Simulation summary

Crystal  Space group  System  Functional  Remark  Result
gas-phase dissociative electron attachment e⁻ + MoCl3(OMe) → MoCl2(OMe)⁻ + Cl  -  -  ωB97M-V//ωB97X-D3(BJ)  not checked against measurements  thermochemical threshold energy at 0 K 1.60 eV
aqueous conversion of [MoO2(H3SiO4)2(H2O)2] (distorted octahedral, singlet, ligand bound by 2 O, protonated at O ×6) to [MoO2(H3SiO4)2(H2O)] (trigonal bipyramidal, singlet, ligand bound by 2 O, protonated at O ×6)  -  balanced by liquid water; ligand, in any protonation state: silicate  PBE0-D3(BJ)/SMD//B3LYP-D4 with no outer waters  not checked against measurements  standard Gibbs energy change at 25 °C -5.0 kJ/mol
amorphous Si3N4 with 4.3 NH2 and 4.3 NH per 100 Å² of surface  -  reaction N-H* + MoO2Cl2 → N-MoO2Cl* + HCl at a full inhibitor layer of 1,2,4-triazole (bound by triazole + NH2* → C2H2N3* + NH3; 3.4 per nm²), 1.16 nm² cell, gas at 10 Pa  transition-state theory on r2SCAN+rVV10  not checked against measurements; its edge-sharing tetrahedra may be unusually reactive; one patch of a glass that a learned potential made; other bonds change too; the slab has a lower form; with estimated vibrations  log10 of the reverse rate constant in s⁻¹ (400 °C) 8.3; Arrhenius activation energy of desorption of the gaseous product (400 °C) 0.78 eV; log10 of the prefactor of desorption of the gaseous product in s⁻¹ (400 °C) 15.5; log10 of the rate constant of desorption of the gaseous product in s⁻¹ (400 °C) 9.7
InGaZnO4  P2/m  Sb on Ga's site, with its cations ordered, net spin 1 μB at charge +1 and 0 μB at charge 0  r2SCAN + one-dimensional multiphonon theory with HSE06 coupling  one charge is never the lowest (negative U); near or past the s-wave limit, so it only shows fast capture; such values missed their lab check badly, and real capture can be far faster  direct multiphonon capture cross-section at 300 K (electron capture at charge +1) 3.4e-14 cm²
gas-phase reaction PH2Cl → PH + HCl  -  -  ωB97M-V  not checked against measurements; the products need a change of spin  activation enthalpy at 298 K (one step) 285.7 kJ/mol; Gibbs energy of activation at 298 K and 1 bar (one step) 281 kJ/mol; Gibbs energy of activation at 500 K and 1 bar (one step) 277 kJ/mol; Gibbs energy of activation at 700 K and 1 bar (one step) 274 kJ/mol; activation entropy at 298 K and 1 bar (one step) 17 J/(mol K)
an isolated pair of neutral In and La atoms  -  lowest electronic state found, relative to the separate atoms  scalar-relativistic PBE0  not checked against measurements  interaction energy (0.35 Å apart) 9900.5 eV; interaction energy (0.4 Å apart) 6911.6 eV; interaction energy (0.45 Å apart) 4950.1 eV; interaction energy (0.5 Å apart) 3636.6 eV; interaction energy (0.6 Å apart) 2007.9 eV; interaction energy (0.7 Å apart) 1184.7 eV
Mo  Im-3m  free-standing 0.94 nm diameter [111] nanowire, 12 atoms per repeat  r²SCAN  not checked against measurements; magnetic here, unlike the bulk, perhaps spuriously  excess energy over the bulk crystal (0 K) 1.371 eV/atom; excess energy per nominal surface area (0 K) 3.28 J/m²
atomic O adsorbed on bare Ti(0001)  -  coverage 0.84 per nm²  r2SCAN+rVV10  the slab's magnetism is unchecked; the slab's magnetism is probably much exaggerated  work function change on adsorption 0.03 eV; magnitude of the adsorbate's Hirshfeld spin moment 0.02 μB
diamond cubic Si  Fd-3m  Ga on Si's site next to Sn on Si's site, charge 0, spin 1/2, about C3v symmetry, nucleus: Si with 4 Si at 2.35 to 2.36 Å, 3.87 Å from the atom with the most spin, mean of 3 alike  DD-PBE0 on HSE06 geometries  probably depends on the cell's size; the isotropic part lacks core polarization  isotropic ²⁹Si hyperfine coupling a -4.76 MHz; axial ²⁹Si hyperfine coupling b (A∥ = a + 2b) -3.74 MHz
H diffusion into the Rh(110) surface  -  1.6 H atoms/nm², from its most stable site up to 2.15 Å deep to that 2.15 to 4.3 Å deep  RPBE on rescaled rev-vdW-DF2 geometries  -  overall barrier (without zero-point energy) 0.40 eV
InMe3 adsorbed on bare α-Al2O3(0001)  -  coverage 0.73 per nm², intact  r2SCAN+rVV10  at best metastable, as a reacted form is lower in r2SCAN+rVV10  shortest bond from adsorbate C to surface Al 2.37 Å; largest change in In-C bond length on adsorption 0.026 Å
tetragonal LuNi2Si2  I4/mmm, no. 139  (101) top surface, current in that plane and perpendicular to [010], single crystal with fully diffuse surfaces  r2SCAN + a Boltzmann size-effect model  not checked against measurements; its bulk resistivity comes from a calculation that missed its lab check  thin-film resistivity at 295 K (5 nm thick) 20.2 μΩ cm; thin-film resistivity at 295 K (10 nm thick) 16.4 μΩ cm; thin-film resistivity at 295 K (20 nm thick) 14.5 μΩ cm
H-transfer step from adsorbed SiHCH3 to the Co(0001) surface, SiHCH3* → SiCH3* + H*  -  -  harmonic transition-state theory on r2SCAN+rVV10//rev-vdW-DF2  the same calculation in rev-vdW-DF2 missed its lab check on barriers  log10 of the forward rate constant in s⁻¹ (200 °C) 12.8; log10 of the forward rate constant in s⁻¹ (300 °C) 12.8; log10 of the forward rate constant in s⁻¹ (400 °C) 12.8; log10 of the backward rate constant in s⁻¹ (300 °C, per site at unit coverages) 11.1
bare Ir(111)  -  ordered monolayer of the phosphonic acid C12H27O3P (R-PO(OH)2 → RPO3H* + ½ H2, R = dodecyl), 3.93 molecules per nm², 1 per cell  optB88-vdW on rev-vdW-DF2 geometries  this kind of calculation missed its lab check; such changes were mostly too negative; noisy by about 0.05 eV  change in work function on coating -2.03 eV
ZrO2  P42/nmc  Sn on Zr's site  r²SCAN  this charge state isn't settled  Bader charge of the Sn atom (defect charge +2) 2.58 e
α-cristobalite SiO2(101) with 4.9 single silanols per nm²  -  I atom (in HHfI2S; bonded to Hf; one of 2 alike) of the adsorbed product of the step O-HfI3* + H2S → O-HfI2(SH)* + HI (earlier: HfI4 binds at O-H and loses I as HI), coverage 0.61 per nm²  PBEsol ΔSCF on r2SCAN+rVV10 geometries  not checked against measurements; the product may have lower forms  core-level I 3d5/2 binding-energy shift (relative to I bonded to Hf in gaseous HfI4) -1.06 eV